Computed values

Formula & Symmetry & Case & Functional & Remark & Result \\
\hline
isolated neutral B–Pb atom pair & - & lowest-energy state found, classical scattering from the repulsive branch, B incident on Pb at rest, as a function of laboratory energy & scalar-relativistic r2SCAN & not checked against measurements & nuclear contribution to the stopping cross section at 105 eV 28.6 eV Å²; nuclear contribution to the stopping cross section at 316 eV 49.3 eV Å²; nuclear contribution to the stopping cross section at 1052 eV 79.4 eV Å²; nuclear contribution to the stopping cross section at 3157 eV 107 eV Å² \\
gaseous HfMeF & - & name: fluoro(methyl)hafnium & ωB97X-D3(BJ) & - & Hf–C distance 2.165 Å; Hf–F distance 1.894 Å; ∠C–Hf–F 122 ° \\
α-GeTe & - & interstitial Pt & HSE06 & - & nearest-neighbour Pt–Ge distance, charge state 0 2.43 Å \\
gas-phase formation of Ga(CH$_3$)$_2$I and SiH$_2$ICH$_3$ from Ga(CH$_3$)$_3$ and SiH$_2$I$_2$ via ligand exchange & - & - & ωB97M-V//ωB97X-D3(BJ) & not checked against measurements & molar reaction enthalpy Δ$_r$H at T = 298 K -88.8 kJ mol⁻¹; Gibbs free energy of reaction at 100 °C and 1 bar -90.7 kJ mol⁻¹; Gibbs free energy of reaction at 200 °C and 1 bar -91.7 kJ mol⁻¹; Gibbs free energy of reaction at 300 °C and 1 bar -92.7 kJ mol⁻¹; Gibbs free energy of reaction at 400 °C and 1 bar -93.7 kJ mol⁻¹ \\
Si-terminated NbSi$_2$(10$\bar{1}$2) with one Si atom in the surface plane replaced by Sn & - & - & r2SCAN+rVV10 on rescaled rev-vdW-DF2 geometries & the same calculation in rev-vdW-DF2 missed its lab check on pure metals & energy to substitute tin for silicon, with solid α-tin and solid silicon as reservoirs -0.07 eV; energy of segregation from the corresponding site 4.1 Å deep to this site (negative if favorable) -1.58 eV \\
diamond-cubic Ge & - & substitutional Mg impurity, expt. lattice, Q = -2 & r2SCAN & such values missed their lab check; one k-point can split like atoms by about 0.3 eV & initial-state ΔE$_B$(Ge 2p) w.r.t. perfect crystal (avg. of 3 atoms at r = 2.5 Å from defect center, lower-valued of 2 site types at this r) -1.29 eV; Ge 2p BE shift vs. defect-free bulk in the initial-state approximation (single atom 2.5 Å from the defect centre, higher-valued of 2 environments at this distance) -1.23 eV; mean initial-state Ge 2p binding energy shift of 12 atoms at 4.0 Å from the defect centre, relative to the pristine crystal -0.48 eV \\
an isolated pair of neutral Ti and Ba atoms & - & lowest electronic state found, relative to the separate atoms & scalar-relativistic PBE0 & not checked against measurements & two-body interaction energy at 1.3 Å separation 52.12 eV; two-body interaction energy at 1.4 Å separation 34.93 eV; two-body interaction energy at 1.5 Å separation 23.39 eV; two-body interaction energy at 1.6 Å separation 15.53 eV; two-body interaction energy at 1.8 Å separation 6.568 eV; two-body interaction energy at 2 Å separation 2.521 eV \\
the gas-phase dissociative ionization e⁻ + CF2I → CF2 + I⁺ + 2 e⁻ & - & - & CCSD(T)//ωB97X-D3(BJ) & not checked against measurements & 0 K thermochemical limit for the reaction 10.93 eV \\
bulk solid InF$_3$ & R-3c & etch reaction InF3(s) + CO(g) → InF3(CO)(g) & RPBE//r2SCAN+rVV10 & only r2SCAN+rVV10 has a lab check's verdict & overall reaction energy per removed atom 1.64 eV \\
CO/Si(100) adsorption system, bare p(2×2) substrate with buckled dimers & - & molecular adsorbate, areal density 0.85 nm⁻² & rev-vdW-DF2//r2SCAN+rVV10 & the same calculation in r2SCAN+rVV10 missed its lab check & adsorption energy (negative if bound) -0.99 eV \\
a free-standing (11-20) film of 6 cation layers cut from α (corundum, R-3c) Al2O3 & - & indexed on a 4.8 × 4.8 × 13.0 Å cell, with 2 HF taken up on each face per 36 Å² cell & r2SCAN+rVV10 & not checked against measurements & (d_1,2 − d$_{bulk}$)/d$_{bulk}$ for cation planes numbered from the surface (mean over both sides of the slab) 0.5 %; (d_2,3 − d$_{bulk}$)/d$_{bulk}$ for cation planes numbered from the surface (mean over both sides of the slab) 0.0 %; (d_3,4 − d$_{bulk}$)/d$_{bulk}$ for cation planes numbered from the surface (mean over both sides of the slab) 0.0 % \\
H$_2$F$_3$⁻-mediated cleavage of the Si-O bond of Si(OH)$_3$-OH in water & - & 3 additional explicit water molecules, 1 M etchant, associative mechanism & r2SCAN-D4/SMD//B3LYP-D4 & this method missed its lab check & reactant-complex free energy at 25 °C, referenced to the free reactants -1.4 kJ mol⁻¹; Gibbs energy of activation for TS1 measured from the separated reactants (Si-F formation and H transfer, 25 °C) 45.2 kJ mol⁻¹; G(adduct intermediate) − G(separated reactants) at 25 °C 11.0 kJ mol⁻¹; ΔG of TS2 vs. separated reactants (Si–O cleavage, 25 °C) 19.3 kJ mol⁻¹; product-complex free energy at 25 °C, referenced to the free reactants -19.0 kJ mol⁻¹ \\
HfSi & Pnma & (111) surface, outer planes as cut: Hf/Si/Hf/Si at depths of 0.0/0.3/0.4/1.1 Å, axes: 6.9 × 3.8 × 5.2 Å & RPBE//rev-vdW-DF2 & not checked against measurements & work function Φ 3.46 eV \\
Ru_Zr in a-ZrB$_2$ & - & average over sites & r2SCAN & a learned potential made the glass & Bader charge on the Ru atom -0.17 e; volume of the Bader basin of Ru 16.8 Å³; magnetic moment of the ruthenium atom, m(Ru) 0.0 μB; nearest-neighbor distance of Ru 2.21 Å \\
amorphous HfO2 on amorphous Al2O3 & - & O atom (bonded to 1 Al at 1.80 Å and 2 Hf at 2.00 to 2.28 Å; 4.4 Å from the defect's centre; 1.4 Å into the amorphous HfO2 from the interface) at an O vacancy (charge +2; 1.0 Å into the amorphous Al2O3 from the interface) in a stack & PBEsol ΔSCF on HSE06 geometries & atoms' shifts narrowly missed their lab check; one small model of the interface; includes a wider rearrangement of the stack & O 1s XPS peak shift toward higher binding energy from the average position inside the amorphous HfO$_2$ before the defect is introduced 0.44 eV; ΔE$_{init}$(O 1s) relative to the mean binding energy inside defect-free a-HfO$_2$ 0.16 eV; core-hole screening part of the oxygen 1s XPS peak shift from the mean position inside the defect-free amorphous HfO$_2$ layer 0.28 eV \\
isolated neutral Co–Se atom pair & - & most stable electronic state found & scalar-relativistic r2SCAN & - & E(next) − E(lowest) for the electron configurations found at R = 1 Å 0.20 eV; E(next) − E(lowest) for the electron configurations found at R = 1.1 Å 0.98 eV; E(next) − E(lowest) for the electron configurations found at R = 1.2 Å 0.18 eV; E(next) − E(lowest) for the electron configurations found at R = 1.3 Å 0.09 eV; E(next) − E(lowest) for the electron configurations found at R = 1.4 Å 0.31 eV; E(next) − E(lowest) for the electron configurations found at R = 1.5 Å 0.62 eV \\